Compound & System & Theory & Remark & Spin multiplicity of the ground state \\
\hline
gaseous CoHCl2⁺ & rearranged, cation of: dichlorohydridocobalt & ωB97M-V//ωB97X-D3(BJ) & - & 4 \\
gaseous FeH(CO)2⁻ & anion of: dicarbonylhydridoiron & ωB97M-V//ωB97X-D3(BJ) & spin-contaminated & 3 \\
gaseous WO2(OH)⁺ & cation of: hydroxodioxotungsten & ωB97M-V//ωB97X-D3(BJ) & - & 1 \\
gaseous NbMe2⁺ & cation of: dimethylniobium & ωB97M-V//ωB97X-D3(BJ) & - & 3 \\